We ran HSE06 on interstitial N in rutile GeO2 (P42/mnm) and found that its distance from the N atom to its nearest neighbour, O (charge +3) is 1.38 Å.